DFT results

| crystal | symmetry | system | theory | result |
|---|---|---|---|---|
| indium antimonide-I | - | +3.6% uniaxial strain along [110], other dimensions held | DFT-r2SCAN | energy relative to the unstrained cell 10.17 meV/atom; uniaxial stress, positive in tension 2.526 GPa |
| Bi$_4$Ga$_4$CdTe | R3m, No. 160 | +1.5% biaxial strain in the (11-20) plane | DFT-HSE06 | energy relative to the unstrained cell 3.764 meV/atom; mean in-plane stress, positive in tension 1.256 GPa |
| hexagonal tungsten disilicide | P6$_2$22, No. 180 | +1.6% uniaxial strain along [11-20], other dimensions held | PET-MAD-S 1.6 (machine-learned potential) | energy relative to the unstrained cell 4.473 meV/atom; uniaxial stress, positive in tension 6.567 GPa |
| alpha-Ti | P63/mmc | -2.4% uniaxial strain along [1-100], other dimensions held | GFN1-xTB (tight binding) | energy relative to the unstrained cell 6.146 meV/atom; uniaxial stress, positive in tension -6.204 GPa |
| YNaSeTe | I2$_1$2$_1$2$_1$, No. 24 | +1.6% biaxial strain in the (001) plane | DFT-PBEsol | energy relative to the unstrained cell 3.714 meV/atom; mean in-plane stress, positive in tension 1.180 GPa |
| SnPtScLi | F-43m, No. 216 | +3% biaxial strain in the (001) plane | TPSS | energy relative to the unstrained cell 12.60 meV/atom; mean in-plane stress, positive in tension 4.038 GPa |
| PdSe2 | P21/c | +1% biaxial strain in the (001) plane | r2SCAN+rVV10 | energy relative to the unstrained cell 0.826 meV/atom; mean in-plane stress, positive in tension 0.642 GPa |
| Ba$_4$PBiO | I4mm, No. 107 | +1.5% shear strain between [100] and [001] | DFT-r2SCAN | energy relative to the unstrained cell 0.405 meV/atom; shear stress 0.246 GPa |